Relaxed structures from a DFT study of these cases:
- the reaction Hf(py)* + pyridine(g) → Hf(py)2* (py = pyridine) at a top Hf atom (originally bonded to 6 F) on amorphous HfOF2
- the reaction Hf(py)2* + 4 F* → Hf vacancy + HfF4(py)2(g) (py = pyridine) at a top Hf atom (originally bonded to 6 F) on amorphous HfOF2
- the reaction Hf* + 4 F* → Hf vacancy + HfF4(g) at a top Hf atom (originally bonded to 6 F) on amorphous HfOF2
- the reaction Hf* + 4 F* + 2 pyridine(g) → Hf vacancy + HfF4(py)2(g) (py = pyridine) at a top Hf atom (originally bonded to 6 F) on amorphous HfOF2
- a top Hf atom (originally bonded to 6 F) carrying 1 py (py = pyridine) on amorphous HfOF2
- a top Hf atom (originally bonded to 6 F) carrying 2 py (py = pyridine) on amorphous HfOF2

They can include metastable forms and reference structures, such as a clean host or a free molecule. Learned potentials proposed many of the starting structures, and made any amorphous part.

A slab (C10F52H10Hf26N2O26), relaxed in r2SCAN+rVV10 with the first 36 atoms held:
126
Lattice="11.8 0 0 0 11.8 0 0 0 32.5" pbc="T T F"
F 8.302 3.018 6
F 3.425 2.494 6.614
F 1.346 1.052 7.099
F 0.21 4.776 7.08
F 6.943 0.965 7.198
F 10.165 1.207 7.404
F 5.303 10.45 7.397
O 11.278 10.572 7.471
O 2.032 9.123 7.688
Hf 8.49 2.426 7.787
F 11.496 7.227 7.981
Hf 2.991 1.745 8.289
F 5.58 5.36 8.307
F 3.144 11.524 8.331
F 10.253 3.521 8.374
Hf 11.736 0.439 8.486
Hf 0.27 9.194 8.462
Hf 3.799 9.376 8.499
O 4.122 7.472 8.623
O 7.626 3.801 8.783
Hf 11.379 5.32 8.775
F 4.939 1.356 8.904
F 7.758 10.149 8.856
Hf 6.371 11.631 8.862
F 3.465 3.66 9.016
F 1.748 5.72 8.99
F 9.46 5.774 9.131
O 8.056 1.02 9.328
O 1.35 1.747 9.431
Hf 3.831 5.732 9.371
F 10.28 8.85 9.618
Hf 7.201 5.455 9.745
O 7.505 7.398 9.68
O 0.691 10.729 9.743
O 5.174 10.18 9.813
O 10.751 1.074 10.111
F 0.129 4.133 10.292
F 2.727 9.265 10.289
Hf 8.41 8.901 10.509
F 11.505 6.659 10.557
O 5.392 5.48 10.722
F 6.233 0.193 10.887
F 9.161 10.901 10.954
Hf 8.948 1.142 11.1
F 3.416 11.643 11.105
Hf 0.348 2.27 11.219
F 3.134 6.315 11.186
F 9.834 2.93 11.331
F 7.261 2.523 11.475
F 8.005 5.144 11.572
Hf 1.565 10.552 11.616
O 2.174 2.958 11.736
F 4.783 8.184 11.686
O 7.026 9.579 11.809
Hf 5.069 10.36 11.863
O 0.448 9.019 12.143
F 4.761 2.513 12.164
O 9.222 8.165 12.2
O 0.806 0.511 12.255
Hf 11.149 7.354 12.454
Hf 4.907 6.257 12.562
F 7.799 0.617 12.741
F 10.206 0.78 12.832
O 3.164 10.06 12.887
O 11.674 2.935 13.104
F 6.138 4.434 13.149
O 10.058 5.612 13.104
F 5.318 0.253 13.155
O 6.73 6.891 13.159
Hf 6.448 2.044 13.292
O 0.741 6.063 13.308
Hf 3.119 3.042 13.351
O 3.575 4.969 13.436
Hf 7.5 8.772 13.657
F 8.073 3.182 13.834
Hf 8.079 5.395 13.794
O 5.586 9.492 13.843
F 8.611 10.489 14.023
O 3.99 7.27 14.129
Hf 11.737 1.064 14.171
Hf 11.375 4.567 14.26
F 2.041 1.589 14.359
F 11.008 8.066 14.41
Hf 3.7 9.202 14.549
F 4.88 2.479 14.582
F 1.737 4.045 14.666
Hf 2.31 6.214 14.703
F 8.564 7.255 14.693
O 0.633 11.078 14.763
F 7.172 0.94 15.02
O 1.854 8.257 15.058
F 10.037 0.523 15.303
F 9.619 4.617 15.268
F 7.102 5.152 15.444
F 11.509 2.629 15.51
Hf 0.243 9.399 15.584
F 7.39 9.425 15.723
F 0.383 5.746 15.77
F 10.089 9.883 15.939
Hf 8.381 11.256 16.057
F 3.67 10.231 16.171
H 7.453 2.724 16.379
F 3.024 5.743 16.413
H 5.691 1.45 16.551
C 8.207 2.645 17.146
C 5.476 0.657 17.247
N 6.319 11.413 17.251
N 8.746 1.435 17.354
F 0.622 9.503 17.442
H 8.119 4.718 17.603
C 8.592 3.776 17.844
F 8.77 10.61 17.82
H 3.731 1.609 18.015
C 4.369 0.737 18.073
H 6.74 9.569 18.076
C 6.047 10.398 18.091
C 9.726 1.339 18.272
H 10.142 0.353 18.426
C 9.603 3.67 18.784
C 4.956 10.399 18.938
C 4.099 11.489 18.936
C 10.181 2.425 18.994
H 9.944 4.539 19.331
H 4.782 9.545 19.579
H 3.232 11.511 19.584
H 10.981 2.288 19.709

A slab (C10F52H10Hf26N2O26), relaxed in r2SCAN+rVV10 with the first 36 atoms held:
126
Lattice="11.8 0 0 0 11.8 0 0 0 32.5" pbc="T T F"
F 8.302 3.018 6
F 3.425 2.494 6.614
F 1.346 1.052 7.099
F 0.21 4.776 7.08
F 6.943 0.965 7.198
F 10.165 1.207 7.404
F 5.303 10.45 7.397
O 11.278 10.572 7.471
O 2.032 9.123 7.688
Hf 8.49 2.426 7.787
F 11.496 7.227 7.981
Hf 2.991 1.745 8.289
F 5.58 5.36 8.307
F 3.144 11.524 8.331
F 10.253 3.521 8.374
Hf 11.736 0.439 8.486
Hf 0.27 9.194 8.462
Hf 3.799 9.376 8.499
O 4.122 7.472 8.623
O 7.626 3.801 8.783
Hf 11.379 5.32 8.775
F 4.939 1.356 8.904
F 7.758 10.149 8.856
Hf 6.371 11.631 8.862
F 3.465 3.66 9.016
F 1.748 5.72 8.99
F 9.46 5.774 9.131
O 8.056 1.02 9.328
O 1.35 1.747 9.431
Hf 3.831 5.732 9.371
F 10.28 8.85 9.618
Hf 7.201 5.455 9.745
O 7.505 7.398 9.68
O 0.691 10.729 9.743
O 5.174 10.18 9.813
O 10.751 1.074 10.111
F 0.133 4.134 10.291
F 2.728 9.264 10.292
Hf 8.408 8.901 10.517
F 11.503 6.656 10.555
O 5.392 5.479 10.72
F 6.22 0.2 10.885
F 9.159 10.902 10.953
Hf 8.952 1.145 11.096
F 3.416 11.642 11.107
Hf 0.347 2.271 11.214
F 3.136 6.324 11.183
F 9.842 2.933 11.328
F 7.271 2.539 11.463
F 8.002 5.158 11.576
Hf 1.565 10.543 11.618
O 2.177 2.952 11.726
F 4.777 8.194 11.695
O 7.021 9.586 11.82
Hf 5.061 10.369 11.867
O 0.443 9.015 12.15
F 4.772 2.524 12.15
O 9.222 8.163 12.199
O 0.81 0.507 12.251
Hf 11.142 7.347 12.453
Hf 4.912 6.26 12.557
F 7.793 0.624 12.721
F 10.208 0.78 12.834
O 3.157 10.069 12.899
O 11.679 2.93 13.101
F 6.138 4.445 13.146
O 10.047 5.616 13.12
F 5.321 0.267 13.161
O 6.726 6.911 13.159
Hf 6.463 2.071 13.282
Hf 3.127 3.042 13.336
O 0.73 6.043 13.3
O 3.575 4.967 13.42
Hf 7.484 8.803 13.676
F 8.082 3.21 13.821
Hf 8.072 5.42 13.805
O 5.569 9.505 13.857
F 8.617 10.499 14.014
O 3.987 7.257 14.128
Hf 11.759 1.053 14.158
Hf 11.365 4.557 14.263
F 2.069 1.574 14.355
F 10.993 8.041 14.409
F 4.885 2.483 14.568
Hf 3.682 9.167 14.554
F 1.742 4.031 14.655
Hf 2.3 6.196 14.693
F 8.54 7.292 14.713
O 0.647 11.07 14.772
F 7.206 0.967 14.979
O 1.827 8.233 15.026
F 10.073 0.515 15.301
F 9.618 4.608 15.285
F 7.08 5.18 15.439
F 11.539 2.614 15.505
Hf 0.225 9.382 15.573
H 5.227 0.26 15.675
F 0.384 5.726 15.768
F 7.349 9.538 15.751
F 10.07 9.862 15.92
Hf 8.406 11.309 16.059
F 3.652 10.043 16.263
F 3.017 5.73 16.4
H 6.974 2.553 16.636
C 5.273 0.307 16.751
H 3.308 1.113 16.941
N 8.705 1.59 17.228
C 7.886 2.651 17.21
N 6.411 11.691 17.322
F 0.601 9.461 17.429
C 4.193 0.788 17.473
H 7.477 4.656 17.797
F 8.924 10.798 17.828
H 10.485 0.815 17.931
C 9.847 1.69 17.927
C 8.167 3.829 17.881
C 10.206 2.833 18.614
C 9.351 3.926 18.592
C 6.467 11.687 18.668
C 4.271 0.812 18.852
H 11.147 2.862 19.146
H 9.611 4.841 19.109
H 7.392 11.332 19.097
H 3.447 1.186 19.447
C 5.425 0.331 19.458
H 5.531 0.309 20.534

A slab (C10F52H10Hf26N2O26), relaxed in r2SCAN+rVV10 with the first 36 atoms held:
126
Lattice="11.8 0 0 0 11.8 0 0 0 32.5" pbc="T T F"
F 8.302 3.018 6
F 3.425 2.494 6.614
F 1.346 1.052 7.099
F 0.21 4.776 7.08
F 6.943 0.965 7.198
F 10.165 1.207 7.404
F 5.303 10.45 7.397
O 11.278 10.572 7.471
O 2.032 9.123 7.688
Hf 8.49 2.426 7.787
F 11.496 7.227 7.981
Hf 2.991 1.745 8.289
F 5.58 5.36 8.307
F 3.144 11.524 8.331
F 10.253 3.521 8.374
Hf 11.736 0.439 8.486
Hf 0.27 9.194 8.462
Hf 3.799 9.376 8.499
O 4.122 7.472 8.623
O 7.626 3.801 8.783
Hf 11.379 5.32 8.775
F 4.939 1.356 8.904
F 7.758 10.149 8.856
Hf 6.371 11.631 8.862
F 3.465 3.66 9.016
F 1.748 5.72 8.99
F 9.46 5.774 9.131
O 8.056 1.02 9.328
O 1.35 1.747 9.431
Hf 3.831 5.732 9.371
F 10.28 8.85 9.618
Hf 7.201 5.455 9.745
O 7.505 7.398 9.68
O 0.691 10.729 9.743
O 5.174 10.18 9.813
O 10.751 1.074 10.111
F 0.138 4.13 10.289
F 2.728 9.265 10.287
Hf 8.413 8.901 10.502
F 11.491 6.656 10.575
O 5.391 5.475 10.72
F 6.23 0.195 10.889
F 9.166 10.897 10.943
Hf 8.945 1.139 11.105
F 3.417 11.642 11.109
Hf 0.348 2.267 11.224
F 3.138 6.308 11.19
F 9.824 2.934 11.317
F 7.271 2.499 11.538
F 7.996 5.142 11.575
Hf 1.557 10.552 11.613
F 4.792 8.178 11.682
O 2.183 2.939 11.754
O 7.028 9.59 11.798
Hf 5.062 10.354 11.852
F 4.793 2.5 12.208
O 9.215 8.162 12.194
O 0.439 9.021 12.151
O 0.814 0.509 12.26
Hf 11.138 7.358 12.469
Hf 4.917 6.242 12.567
F 7.813 0.563 12.758
F 10.226 0.788 12.786
O 3.157 10.043 12.871
O 11.663 2.946 13.101
O 10.043 5.625 13.14
F 5.319 0.223 13.172
F 6.129 4.481 13.179
O 6.739 6.902 13.162
O 0.724 6.074 13.326
Hf 6.466 1.982 13.353
Hf 3.134 3.026 13.365
O 3.574 4.959 13.439
Hf 7.496 8.774 13.63
Hf 8.063 5.394 13.832
O 5.58 9.491 13.83
F 8.032 3.183 13.897
O 3.991 7.26 14.125
F 8.71 10.401 14.055
Hf 11.727 1.071 14.174
Hf 11.362 4.563 14.283
F 2.039 1.589 14.366
F 10.977 8.135 14.43
Hf 3.702 9.196 14.526
F 4.897 2.444 14.615
F 1.736 4.046 14.669
Hf 2.313 6.198 14.699
F 8.563 7.288 14.715
O 0.633 11.088 14.781
O 1.858 8.251 15.043
F 7.226 0.859 15.052
F 10.006 0.54 15.206
F 9.61 4.61 15.298
F 11.516 2.638 15.505
F 7.099 5.235 15.486
Hf 0.287 9.399 15.59
F 7.326 9.442 15.706
F 0.382 5.751 15.78
F 10.14 9.964 16.101
F 3.588 10.261 16.128
Hf 8.431 11.203 16.09
F 3.021 5.771 16.424
H 8.623 8.084 16.975
H 6.685 1.794 17.123
N 6.426 11.552 17.323
F 8.941 0.664 17.445
F 0.641 9.412 17.46
C 6.07 1.026 17.57
H 5.996 9.564 17.645
C 5.698 10.576 17.881
C 8.683 8.502 17.971
N 8.578 9.837 18.075
C 4.983 1.355 18.357
H 4.73 2.397 18.5
C 4.611 10.825 18.701
C 4.24 0.337 18.938
H 8.936 6.612 18.922
C 8.858 7.68 19.07
H 4.046 9.994 19.1
C 8.653 10.388 19.293
H 8.577 11.467 19.325
H 3.377 0.564 19.553
C 8.933 8.255 20.331
C 8.83 9.633 20.44
H 9.074 7.639 21.21
H 8.888 10.13 21.4

A slab (C10F52H10Hf26N2O26), relaxed in r2SCAN+rVV10 with the first 36 atoms held:
126
Lattice="11.8 0 0 0 11.8 0 0 0 32.5" pbc="T T F"
F 8.302 3.018 6
F 3.425 2.494 6.614
F 1.346 1.052 7.099
F 0.21 4.776 7.08
F 6.943 0.965 7.198
F 10.165 1.207 7.404
F 5.303 10.45 7.397
O 11.278 10.572 7.471
O 2.032 9.123 7.688
Hf 8.49 2.426 7.787
F 11.496 7.227 7.981
Hf 2.991 1.745 8.289
F 5.58 5.36 8.307
F 3.144 11.524 8.331
F 10.253 3.521 8.374
Hf 11.736 0.439 8.486
Hf 0.27 9.194 8.462
Hf 3.799 9.376 8.499
O 4.122 7.472 8.623
O 7.626 3.801 8.783
Hf 11.379 5.32 8.775
F 4.939 1.356 8.904
F 7.758 10.149 8.856
Hf 6.371 11.631 8.862
F 3.465 3.66 9.016
F 1.748 5.72 8.99
F 9.46 5.774 9.131
O 8.056 1.02 9.328
O 1.35 1.747 9.431
Hf 3.831 5.732 9.371
F 10.28 8.85 9.618
Hf 7.201 5.455 9.745
O 7.505 7.398 9.68
O 0.691 10.729 9.743
O 5.174 10.18 9.813
O 10.751 1.074 10.111
F 0.091 4.175 10.304
F 2.775 9.273 10.304
Hf 8.414 8.894 10.486
F 11.414 6.57 10.561
O 5.396 5.494 10.736
F 6.38 0.107 10.877
F 9.171 10.882 11.018
Hf 8.946 1.107 11.105
Hf 0.362 2.321 11.155
F 3.137 6.327 11.191
F 3.411 11.574 11.18
F 7.256 2.517 11.411
F 9.857 2.864 11.454
O 2.188 3.112 11.617
F 8.01 5.13 11.573
F 4.838 8.163 11.697
Hf 1.532 10.463 11.726
O 7.034 9.486 11.822
Hf 5.042 10.305 11.849
O 0.501 8.759 11.855
F 4.715 2.549 12.048
O 0.905 0.618 12.056
O 9.224 8.136 12.207
Hf 11.182 7.27 12.454
Hf 4.882 6.277 12.578
F 7.842 0.705 12.811
O 3.226 9.899 12.91
F 5.329 0.28 12.963
F 10.221 0.666 13.033
O 0.013 2.863 13.101
F 6.153 4.34 13.13
O 10.091 5.458 13.106
Hf 6.372 2.096 13.206
O 6.728 6.803 13.211
Hf 3.075 3.065 13.257
O 0.74 6.017 13.37
O 3.587 4.982 13.453
Hf 7.615 8.586 13.595
O 0.675 10.691 13.708
Hf 8.114 5.26 13.811
F 8.054 3.092 13.863
O 5.669 9.56 13.914
Hf 0.162 0.918 13.993
O 3.97 7.342 14.125
F 2.173 1.463 14.275
Hf 11.385 4.445 14.293
F 11.022 8.334 14.297
F 8.062 10.52 14.321
F 4.788 2.502 14.474
F 8.733 7.106 14.608
F 1.776 3.957 14.695
Hf 2.328 6.173 14.727
Hf 3.636 9.255 14.718
F 6.732 0.881 14.961
O 1.837 8.16 15.091
F 4.371 11.286 15.082
F 9.619 4.482 15.29
F 11.396 2.43 15.405
F 7.118 5.099 15.448
Hf 0.433 9.59 15.365
Hf 6.309 10.734 15.562
F 7.21 8.822 15.708
F 0.4 5.608 15.799
F 11.604 11.643 15.756
F 2.242 10.356 16.003
H 8.826 0.869 16.059
F 3.057 5.707 16.44
F 4.912 9.392 16.453
C 8.895 0.266 16.957
H 6.856 1.841 17.04
F 11.195 9.311 16.964
N 8.019 11.056 17.072
N 5.398 0.393 17.3
C 5.852 1.655 17.393
H 3.818 10.926 17.685
C 4.16 0.146 17.76
H 10.535 1.351 17.769
H 5.487 3.71 17.834
C 9.848 0.53 17.925
C 5.081 2.707 17.852
C 8.096 10.248 18.142
C 3.33 1.139 18.248
H 7.395 9.422 18.172
C 3.781 2.452 18.262
H 2.33 0.879 18.569
H 3.134 3.264 18.571
C 9.909 11.511 19.039
C 9.025 10.445 19.144
H 10.648 11.685 19.811
H 9.059 9.762 19.982

A slab (C10F52H10Hf26N2O26), relaxed in r2SCAN+rVV10 with the first 36 atoms held:
126
Lattice="11.8 0 0 0 11.8 0 0 0 32.5" pbc="T T F"
F 8.302 3.018 6
F 3.425 2.494 6.614
F 1.346 1.052 7.099
F 0.21 4.776 7.08
F 6.943 0.965 7.198
F 10.165 1.207 7.404
F 5.303 10.45 7.397
O 11.278 10.572 7.471
O 2.032 9.123 7.688
Hf 8.49 2.426 7.787
F 11.496 7.227 7.981
Hf 2.991 1.745 8.289
F 5.58 5.36 8.307
F 3.144 11.524 8.331
F 10.253 3.521 8.374
Hf 11.736 0.439 8.486
Hf 0.27 9.194 8.462
Hf 3.799 9.376 8.499
O 4.122 7.472 8.623
O 7.626 3.801 8.783
Hf 11.379 5.32 8.775
F 4.939 1.356 8.904
F 7.758 10.149 8.856
Hf 6.371 11.631 8.862
F 3.465 3.66 9.016
F 1.748 5.72 8.99
F 9.46 5.774 9.131
O 8.056 1.02 9.328
O 1.35 1.747 9.431
Hf 3.831 5.732 9.371
F 10.28 8.85 9.618
Hf 7.201 5.455 9.745
O 7.505 7.398 9.68
O 0.691 10.729 9.743
O 5.174 10.18 9.813
O 10.751 1.074 10.111
F 0.083 4.177 10.307
F 2.794 9.268 10.315
Hf 8.425 8.895 10.458
F 11.412 6.574 10.559
O 5.394 5.489 10.73
F 6.359 0.122 10.875
F 9.179 10.874 11.003
Hf 8.941 1.097 11.122
Hf 0.357 2.318 11.153
F 3.148 6.345 11.19
F 3.409 11.574 11.153
F 9.838 2.862 11.447
F 7.266 2.465 11.466
O 2.184 3.114 11.609
F 8.009 5.104 11.566
F 4.879 8.17 11.722
Hf 1.556 10.467 11.746
O 7.039 9.524 11.807
Hf 5.031 10.304 11.829
O 0.521 8.758 11.865
O 0.912 0.621 12.054
F 4.715 2.502 12.077
O 9.227 8.132 12.17
Hf 11.194 7.271 12.455
Hf 4.88 6.254 12.583
F 7.828 0.608 12.846
O 3.291 9.924 12.93
F 5.29 0.223 12.975
F 10.218 0.66 12.993
O 11.79 2.865 13.09
F 6.139 4.34 13.138
O 10.059 5.504 13.158
O 6.741 6.782 13.182
Hf 6.357 2.024 13.251
Hf 3.062 3.055 13.252
O 3.577 4.967 13.441
O 0.732 6.002 13.355
Hf 7.607 8.58 13.509
O 0.702 10.697 13.7
Hf 8.088 5.251 13.834
F 8.012 3.067 13.896
Hf 0.147 0.912 13.992
O 3.964 7.331 14.1
O 5.814 9.467 14.127
F 2.16 1.458 14.277
Hf 11.374 4.44 14.302
F 11.013 8.329 14.297
F 4.77 2.505 14.497
F 1.762 3.954 14.68
Hf 2.326 6.173 14.715
F 8.618 7.173 14.685
F 8.189 10.136 14.73
Hf 3.665 9.242 14.775
F 6.621 0.826 14.971
O 1.846 8.159 15.088
F 4.443 11.231 15.211
F 9.604 4.453 15.3
F 11.432 2.437 15.399
Hf 0.441 9.582 15.363
F 7.106 5.1 15.471
F 11.478 11.601 15.699
F 0.388 5.607 15.791
Hf 6.366 10.693 15.835
F 2.225 10.393 15.962
F 3.051 5.678 16.411
H 4.616 1.43 16.53
F 4.76 9.202 16.485
H 7.376 1.995 16.614
N 8.129 0.1 16.998
F 11.34 9.252 17.031
F 7.145 9.356 16.976
C 8.168 1.443 17.098
C 4.705 1.033 17.533
H 9.066 10.129 17.496
C 9.105 11.203 17.6
N 5.388 11.685 17.663
C 9.165 2.121 17.771
H 9.151 3.203 17.779
C 10.13 0.01 18.309
C 10.169 1.391 18.392
H 3.61 2.61 18.464
C 4.138 1.678 18.618
H 10.899 11.186 18.743
H 10.973 1.896 18.913
H 6.062 10.198 18.916
C 5.51 11.129 18.877
C 4.265 1.105 19.875
C 4.957 11.708 20.004
H 3.83 1.585 20.743
H 5.072 11.223 20.964

A slab (C10F52H10Hf26N2O26), relaxed in r2SCAN+rVV10 with the first 36 atoms held:
126
Lattice="11.8 0 0 0 11.8 0 0 0 32.5" pbc="T T F"
F 8.302 3.018 6
F 3.425 2.494 6.614
F 1.346 1.052 7.099
F 0.21 4.776 7.08
F 6.943 0.965 7.198
F 10.165 1.207 7.404
F 5.303 10.45 7.397
O 11.278 10.572 7.471
O 2.032 9.123 7.688
Hf 8.49 2.426 7.787
F 11.496 7.227 7.981
Hf 2.991 1.745 8.289
F 5.58 5.36 8.307
F 3.144 11.524 8.331
F 10.253 3.521 8.374
Hf 11.736 0.439 8.486
Hf 0.27 9.194 8.462
Hf 3.799 9.376 8.499
O 4.122 7.472 8.623
O 7.626 3.801 8.783
Hf 11.379 5.32 8.775
F 4.939 1.356 8.904
F 7.758 10.149 8.856
Hf 6.371 11.631 8.862
F 3.465 3.66 9.016
F 1.748 5.72 8.99
F 9.46 5.774 9.131
O 8.056 1.02 9.328
O 1.35 1.747 9.431
Hf 3.831 5.732 9.371
F 10.28 8.85 9.618
Hf 7.201 5.455 9.745
O 7.505 7.398 9.68
O 0.691 10.729 9.743
O 5.174 10.18 9.813
O 10.751 1.074 10.111
F 0.089 4.179 10.294
F 2.781 9.321 10.309
Hf 8.438 8.887 10.476
F 11.382 6.561 10.611
O 5.402 5.438 10.732
F 6.284 0.188 10.916
F 9.17 10.877 10.967
Hf 8.97 1.105 11.119
Hf 0.336 2.312 11.157
F 3.132 6.385 11.158
F 3.449 11.646 11.191
F 7.31 2.522 11.421
F 9.858 2.898 11.369
O 2.135 3.178 11.577
F 8.079 5.121 11.567
F 4.837 8.205 11.631
O 7.065 9.577 11.772
Hf 1.547 10.531 11.768
O 0.531 8.785 11.883
Hf 5.032 10.354 11.874
F 4.729 2.522 11.979
O 0.949 0.677 12.088
O 9.211 8.076 12.192
Hf 4.852 6.331 12.498
Hf 11.21 7.341 12.491
F 10.28 0.637 12.779
F 7.842 0.687 12.898
O 3.244 9.996 12.942
O 11.713 2.888 13.112
O 6.721 6.758 13.116
F 5.351 0.272 13.169
Hf 6.369 2.082 13.163
Hf 3.076 3.057 13.178
F 6.24 4.236 13.239
O 10.07 5.527 13.343
O 3.646 4.975 13.365
O 0.774 6.02 13.354
Hf 7.528 8.697 13.533
F 8.345 3.193 13.718
Hf 8.12 5.355 13.684
O 0.536 10.751 13.672
O 5.681 9.478 13.859
Hf 0.05 0.977 14.068
O 4.02 7.303 14.084
F 2.12 1.499 14.202
Hf 11.541 4.447 14.335
F 4.704 2.446 14.397
F 11.131 8.317 14.357
F 1.873 4.011 14.621
F 8.566 9.891 14.616
Hf 2.39 6.194 14.705
Hf 3.838 9.188 14.735
F 8.414 7.096 14.78
F 9.79 1.49 15.081
F 6.922 1.785 15.127
O 1.952 8.168 15.114
Hf 0.605 9.648 15.337
F 0.101 2.606 15.509
F 9.901 4.212 15.542
F 7.525 4.564 15.536
F 2.469 10.542 15.65
F 0.559 5.639 15.832
F 0.05 11.696 15.859
Hf 8.537 2.695 16.101
H 5.432 3.698 16.218
F 3.255 5.63 16.328
F 4.677 9.196 16.487
H 6.417 0.178 16.585
F 11.534 9.288 17.01
N 8.364 0.61 17.132
C 7.287 11.608 17.11
C 5.545 3.404 17.25
N 6.76 2.971 17.629
H 6.375 9.763 17.649
F 9.485 3.016 17.724
C 7.27 10.366 17.72
C 9.468 0.178 17.768
H 10.323 0.839 17.75
H 3.526 3.852 17.753
C 4.472 3.481 18.121
C 8.409 9.931 18.38
C 9.524 10.755 18.407
C 6.936 2.626 18.917
H 8.433 8.958 18.854
H 10.443 10.447 18.882
H 7.933 2.307 19.188
C 4.657 3.101 19.441
C 5.915 2.676 19.845
H 3.835 3.142 20.145
H 6.112 2.382 20.867
